Calculated properties

Zr-O bond-breaking reaction in aqueous etching of Zr silicate by the F⁻ ion (cluster model ZrF3-OSi(OH)3), 3 further explicit waters, etchant at 1 mol/L, a path on which the metal first binds the new group
functional: ωB97M-V/C-PCM//B3LYP-D4
remark: this method missed its lab check; the change with temperature is unreliable; rough, as its top isn't a saddle; the metal has fewer neighbors than in many solids, so may react far more easily than its film; the metal may hold too few waters; ωB97M-V's barriers on metals are below measured ones; forms with a further bridge, which can be much lower, were left out
log10(k_Eyring/s⁻¹) per bond at 80 °C with 1 mol/L etchant: 2.1

reaction Ni(acac)2* → Ni(acac)* + acac* on Ni/Si-terminated NiSi(010) (axes b < a < c), acac: acetylacetonate
functional: optB88-vdW//rev-vdW-DF2
remark: this method puts whole depositions too far uphill
reaction energy E_rxn, non-interacting separate adsorbates: -1.31 eV

α-cristobalite SiO2(101) at a hydroxyl coverage of 4.9 nm⁻² (one OH per silanol Si), reaction In-O-H* + Zr(NMe2)4 → In-O-Zr(NMe2)3* + HNMe2 (next cycle's ligand exchange; following O-H* + InMe3 → O-InMe2* + CH4 and then O-InMe2* + H2O → O-InMe(OH)* + CH4 and then O-InMe(OH)* + H2O → O-In(OH)2* + CH4; the grafted In is bonded to one O and one OH of the surface), 1.63 nm² cell
functional: r2SCAN+rVV10
remark: the starting surface has a lower form
energy of the slab's highest occupied state with respect to vacuum after reaction and desorption of any gaseous byproduct: -5.17 eV
position of the reacted slab's lowest empty electronic state relative to E_vac after release of any product gas: -1.50 eV
difference in surface-normal dipole per cell, reacted surface without any gaseous product minus the step's starting surface (positive towards the vacuum): 0.95 e Å

SiBrN(CH3)2 on Si-terminated HfSi(210) (b < c < a setting)
functional: optB88-vdW//rev-vdW-DF2
remark: the same calculation in rev-vdW-DF2 missed its lab check
ΔE_form against gas-phase CH4, NH3, SiH4, HBr and H2: -1.02 eV